Simulation summary

According to PBEsol ΔSCF on r2SCAN+rVV10 geometries, a C atom (bonded to 3 H and C; one of 3 alike) of intact adsorbed tBuCOOH on amorphous Al2O3 surface with OH at an areal density of 7.2 nm⁻² (θ = 0.90 nm⁻²) (remark: not checked against measurements; one small patch, and a learned potential made the glass; the surface is metastable, as it has a lower form) has a core-level C 1s binding-energy shift (relative to C bonded to 3 H and C in gaseous tBuCOOH, a mean over 3 such atoms) of -0.28 eV.

At the HSE06 level, Si on Hf's site next to W on Hf's site in monoclinic HfO2 (space group P21/c) (net spin 1 μB at charge +1 and 2 μB at charge 0, in a metastable form at charge +1) shows a transition level ε(+/0) measured from the VBM of 3.35 eV and a donor ionization energy (+/0) of 2.37 eV.

At the r2SCAN on HSE06 geometries level, vanadium incorporated on the silicon sublattice adjacent to arsenic incorporated on the silicon sublattice in 4H-SiC (4H polytype, charge 0, spin 1, on the hexagonal site of Si and the quasi-cubic site of Si, about Cs symmetry, nucleus: C with 2 Si at 1.86 Å, 1 As at 1.89 Å and 1 V at 2.07 Å, 2.07 Å from the atom with the most spin) shows a local spin population from Voronoi analysis of 0.012 electrons.

According to RPBE//rev-vdW-DF2, CH3C(C)NH2(a) → CH3C(C)NH(a) + H(a) on the Pt(111) facet has a forward activation barrier from the adsorbed reactant of 0.98 eV.

According to PBEsol, the band of the symmetric Ge-H stretch of GeH3 bonded to Si (2 modes per cell) at the reacting site after the step Ge2H6(g) → GeH3* + GeH3* (at the two atoms of one dimer (bare Si and bare Si)) on otherwise H-covered Si0.5Ge0.5(001)-2×1 (2.5 nm² cell) (remark: not checked against measurements; the product may have lower forms) has a surface-normal component of the infrared intensity per cell of 45 km/mol.

At the harmonic transition-state theory on r2SCAN+rVV10//rev-vdW-DF2 level, cyclo[C(CH3)CH2CH2CHCH]* → MeCpH* + H* on Rh(100) (MeCpH: 1-methylcyclopentadiene) (remark: the same calculation in rev-vdW-DF2 missed its lab check on barriers) shows a log₁₀ of the forward rate constant kf (s⁻¹) at 200 °C of 12.2, a log₁₀ of the forward rate constant kf (s⁻¹) at 300 °C of 12.2, a log₁₀ of the forward rate constant kf (s⁻¹) at 400 °C of 12.3 and a log₁₀(k_−1/s⁻¹), reverse step, per site with θ = 1 for each reacting adsorbate, T = 300 °C of 6.3.

According to harmonic transition-state theory on rev-vdW-DF2, the reaction Cu(hfac)(vtms)* → Cu(CF3C(O)CC(CF3)O)(vtms)* + H* on Al/Cu-terminated θ-CuAl2(101) (hfac: hexafluoroacetylacetonate, vtms: vinyltrimethylsilane, SiC5H12) (remark: this method missed its lab check on barriers; a much lower path may exist) has a log₁₀ of the forward rate constant kf (s⁻¹) at 200 °C of -3.7, a log₁₀ of the forward rate constant kf (s⁻¹) at 300 °C of -0.7, a log₁₀ of the forward rate constant kf (s⁻¹) at 400 °C of 1.4 and a log10 of the reactive sticking coefficient at 300 °C of -0.6.

At the r²SCAN level, an O atom (bonded to 2 In and 2 Zn; 2.80 Å from the defect) at interstitial H (charge -1; as H on metal; nearest metals In at 1.9 Å, In at 2.0 Å, Zn at 2.5 Å, Zn at 2.8 Å and In at 3.0 Å) in amorphous In-Zn oxide (In:Zn = 2:1) (remark: not checked against measurements; a learned potential made the glass; usually not the lowest form at this charge; without the cell's charged background, about 0.2 eV higher per unit of positive charge; with the core hole its sign may differ) shows an initial-state O 1s binding energy relative to the average for oxygen in the defect-free film of 0.01 eV and a change in the atom's initial-state O 1s binding energy on introducing the defect of -0.21 eV.

At the PBE0-D3(BJ)/SMD//B3LYP-D4 level, Si(OH)3-PH2 + H2O, Si-P bond cleavage in aqueous solution (cluster model of phosphorus-doped silicon) (+3 explicit H2O, pure H2O, associative) (remark: this method missed its lab check) shows a maximum Gibbs energy rise from the reactants or any minimum to a later transition state at 25 °C of 83.0 kJ/mol and a lg(k/s⁻¹) per bond from Eyring theory in pure H2O at 25 °C of -1.7.

According to LAK on r2SCAN geometries, a Zn atom (bonded to 3 O and 1 H; to 4 O without the defect; 1.76 Å from the defect) at an O vacancy holding two H (charge 0; as two H on metals; the missing O was bonded to 1 Ga and 3 Zn; nearest metals Ga at 1.6 Å, Zn at 2.1 Å, Zn at 2.2 Å, Zn at 2.7 Å and Zn at 3.4 Å) in a-In–Ga–Zn–O with cation ratio In:Ga:Zn = 1:3:6 (remark: such values missed their lab check; a learned potential made the glass) has a ⁶⁷Zn NQCC (C_Q) of -24.7 MHz.

At the r2SCAN on HSE06 geometries level, a nitrogen-on-boron antisite in BN (space group F-43m) (charge -1, spin 1/2, about Cs symmetry, nucleus: B with 4 N at 1.48 to 1.58 Å, 1.48 Å from the atom with the most spin, mean of 2 alike) shows an e²qQ/h for ¹¹B of -0.82 MHz and a local spin population from Voronoi analysis of 0.000 electrons.

At the TASK on r2SCAN geometries level, GaSb (space group F-43m) doped with 5.5×10²⁰ cm⁻³ Mg occupying 3.12% of the Ga sublattice (ordered neutral dopants, r2SCAN+rVV10 lattice parameters of the pristine host, spin-orbit coupling neglected) (remark: not checked against measurements) shows a Fermi level position below the valence band maximum of 0.257 eV and a Fermi level position below the conduction band minimum of 1.184 eV.

According to r2SCAN+rVV10, antipolar orthorhombic (Pbca) Hf0.5Zr0.5O2 with Zn on 3.12% of the cation sites and compensating vacancies on 1.56% of the O sites (clamped to the polar phase's (111) plane at 0% biaxial strain, in its own lowest orientation, one quasi-random Zr16Hf15ZnO63 cell) has an average Bader charge of Zn of 1.38 e, an average Bader charge of Hf of 2.73 e, an average Bader charge of Zr of 2.69 e and an average Bader charge of O of -1.35 e.

At the rev-vdW-DF2 level, atomic Si adsorbed on Si-terminated NiSi2(111) precovered with 5.2 CH3 per nm² (surface cell area 1.15 nm²) (remark: this method missed its lab check on clean surfaces) shows a ΔE_form (ref. SiH4(g) and H2(g)) of -0.01 eV and an adsorption energy penalty vs. the clean surface (positive = weaker binding) of 0.12 eV.

At the r2SCAN ΔSCF level, an O atom (neighbours In at 2.12 Å (which has 5 O), In at 2.19 Å (6 O), In at 2.20 Å (6 O), In at 2.24 Å (6 O)) in amorphous In-Ga-Zn oxide (In:Ga:Zn = 2:1:1) (defect-free, quenched sample 8) (remark: not checked against measurements; a learned potential made the glass) shows a ΔBE(O 1s) relative to the O mean in the defect-free film of -0.19 eV.

At the r²SCAN level, an ordered alloy with Y on 1 of 8 In sites in InP (space group F-43m) (neutral In7YP8 cell of symmetry F-43m, in tension along [111], other stresses relaxed) (remark: on a coarse k-mesh that may miss the band edges) shows a bandgap between the highest occupied and lowest unoccupied states at the maximum of the r2SCAN stress–strain curve (zero if the guest species contributes free carriers) of 0.11 eV.

At the r2SCAN ΔSCF on r2SCAN+rVV10 geometries level, an Al atom (bonded to H and 2 C, and to 2 Ru of the surface) of intact adsorbed AlHMe2 on 1 ML H(fcc)/Ru(0001) (θ = 0.99 nm⁻²) (remark: its lab check passed, but had no case like this; its calibration, in a metal, may not carry over; a bond of the surface opens) shows an Al 2p3/2 binding energy (referenced to the Fermi level, calibrated to one measured line) of 72.47 eV.

At the RPBE//rev-vdW-DF2 level, the elementary step CH3NC(CH3)NCH2* → CH3NC(CH3)NCH* + H* at the Co/Si-terminated (110) surface of CoSi2 (remark: not checked against measurements) shows a reaction energy with each species adsorbed separately of 0.68 eV.

According to r2SCAN+rVV10, an unsupported (001) nanosheet comprising 6 cationic layers of m-Hf0.5Zr0.5O2 (P21/c) (Hf and Zr in alternate planes, 2×1 cell, bare, doped with 1 La for Hf and 1 F for O per 53 Å² cell, dopants in the middle layers) (remark: not checked against measurements; its sign can depend on which middle layer the dopants took) has a vacuum-level offset relative to its undoped value (high-E_vac face minus low-E_vac face, labelled prior to doping) of -0.04 eV.

According to LDA, polar o-HfO2 with 6.25% of the cations replaced by Lu and 1.56% of the O sites left vacant as compensation (in-plane lattice fixed to the polar phase's (111) plane at -2% biaxial strain, most stable orientation of this phase, one Hf30Lu2O63 special quasirandom structure) (remark: not checked against measurements) has an energy relative to the polar orthorhombic Pca2_1 film of -0.8 meV per formula unit.

At the HSE06 on r2SCAN geometries level, an O atom (bonded to 3 Ga; 3.75 Å from the defect) at an O vacancy holding two H (charge 0; as two H on metals; the missing O was bonded to 3 Ga; nearest metals Ga at 1.7 Å, Ga at 1.9 Å, Ga at 2.0 Å, Ga at 3.2 Å and Zn at 3.2 Å) in amorphous ternary oxide containing gallium and zinc in a mole ratio of 5 to 1 (remark: such values missed their lab check; a learned potential made the glass; includes a lasting rearrangement of the glass) shows a C_Q (e²qQ/h) of ¹⁷O of 5.22 MHz.

According to DD-RSH-CAM, lithium incorporated on the aluminum sublattice in Al7BN8 (space group Cm) (alloy with ordered site occupancy, 4b crystallographic site with 4 adjacent nitrogen atoms, 1.90 Å away on average) (remark: a charge may not be stable) has a transition level ε(2+/+) measured from the VBM of 1.37 eV and a transition level ε(2+/+) measured down from the CBM of 4.53 eV.

According to transition-state theory on rev-vdW-DF2//r2SCAN+rVV10, the etch step NF3(g) → F (on 1 Ni) + NF2 (on 1 Ni) (NF3 breaking its N-F bond) on clean NiO(100) surface (1.38 nm² surface cell) (remark: not checked against measurements; a spin crossing wasn't calculated; no Hubbard U) has a log10(rate/s⁻¹) per free site, from the gas at 1 Torr and 600 °C of 4.1.

At the level of a mean-field microkinetic model on optB88-vdW//rev-vdW-DF2 (worse than guessing on published processes), thermal ALD of Al3Sc on Al/Sc-terminated Al3Sc(111) from Sc(Me-amd)Cp2, then Al(CH3)2Cl, then H2 (doses: 10 Pa for 2 s then 100 Pa for 10 s then 100 Pa for 10 s, with 5 s purges, Me-amd: N,N'-dimethylacetamidinate) (remark: this model missed its lab check; the model has no sink for the precursor's carbon, so any that stays limits growth; saturation is unsure, as dense layers rebuild the surface; no growth of Al3Sc, with solid ScN favoured; that may be false, as this functional puts deposition too far uphill; the co-reactant alone keeps depositing its own metal; not yet steady) shows a net Al deposition per ALD cycle at 300 °C of -0.025 atoms/nm² and a net Sc deposition per ALD cycle at 300 °C of -0.0083 atoms/nm².

According to RPBE on r2SCAN+rVV10 geometries, one V atom on free-standing monolayer GaSe with one Se vacancy in the upper face (remark: the same calculation in r2SCAN+rVV10 missed its lab check) has an adsorption energy at the most stable site, relative to the isolated atom (positive = bound) of 4.03 eV, a saddle-point energy for permeation relative to the free atom of -1.48 eV, an energy at the most stable site relative to an adatom on the pristine sheet of -3.20 eV and an energy of the penetration transition state referenced to the adatom on the pristine sheet of -0.65 eV.

At the PBEsol on r2SCAN geometries level, La migration by the vacancy mechanism in IrSi (space group Pnma) (on Si's site, paired with a vacancy of Si, axes b < a < c) (remark: the same calculation in r2SCAN missed its lab check; may not be converged with the cell's size; an upper bound) shows an extrinsic diffusion activation energy (fixed vacancy concentration) of -0.29 eV.

According to ωB97X-D3(BJ), the transition state of the gas-phase ligand exchange MoCp2Cl2 + BH3 → MoHCp2Cl + BH2Cl (singlet path) has a breaking molybdenum–chlorine bond distance of 3.12 Å, a Mayer bond order (MBO) of the Mo–Cl bond being broken of 0.26, a breaking boron–hydrogen bond distance of 1.23 Å, a Mayer bond order (MBO) of the B–H bond being broken of 0.72, a length of the developing molybdenum–hydrogen bond of 2.25 Å and a Mayer's bond order for the nascent molybdenum-hydrogen bond of 0.20.

At the r²SCAN level, Rh impurity in W (space group Pm-3n) (remark: this method missed its lab check on differences between solutes) shows an equilibrium Ea for diffusion via vacancies, from the ground-state site of 6.85 eV.

According to HSE06, oxygen at an interstitial site adjacent to nitrogen at an interstitial site in Si (spin magnetic moments of 0 and 1 μB in charge states +1 and 0, respectively) (remark: one charge is never the lowest (negative U); such energies were too low in their lab check) has a Franck-Condon photoionization energy for electron release from charge 0 of 0.84 eV and a vertical luminescence energy for valence-band hole capture, initial defect charge 0 of 0.30 eV.

At the r2SCAN on HSE06 geometries level, scandium incorporated on the hafnium sublattice in hafnon (HfSiO4) (charge +1, spin 1, about C1 symmetry, nucleus: Si with 4 O at 1.60 to 1.71 Å, 1.71 Å from the atom with the most spin) (remark: a lower, rearranged state exists) shows a local spin population from Voronoi analysis of -0.013 electrons.

According to LAK with a full core hole on r2SCAN geometries, an O atom (neighbours Zn at 1.94 Å (which has 3 O), Zn at 1.98 Å (4 O), Zn at 2.05 Å (4 O), Zn at 2.25 Å (3 O); 2.91 Å from the defect) at an O vacancy (charge 0; the missing O was bonded to 1 In and 3 Zn; nearest metals Zn at 1.5 Å, Zn at 2.0 Å, Zn at 2.4 Å, In at 2.5 Å and Zn at 3.1 Å) in amorphous ternary oxide containing indium and zinc in a mole ratio of 1 to 5 (remark: such values missed their lab check; a learned potential made the glass) has an O K-edge XAS onset shift vs. the same atom in the defect-free structure of -0.76 eV and an O K-edge XAS spectral centroid relative to that of the same atom in the absence of the defect of -0.30 eV.

At the r2SCAN + T-matrix and Boltzmann transport level, strontium incorporated on the zinc sublattice in ZnInGaO4 (space group R3m) (ordered structure, neutral defects, concentration 1 × 10²⁰ cm⁻³, directionally averaged) (remark: this method missed its lab check; the real, disordered material conducts heat much less well) shows a lattice thermal conductivity at 300 K with a boundary scattering length of 20 nm of 4.87 W/(m K), a lattice thermal conductivity at 300 K with a boundary scattering length of 100 nm of 7.51 W/(m K) and a lattice thermal conductivity at 300 K with a boundary scattering length of 1000 nm of 11.0 W/(m K).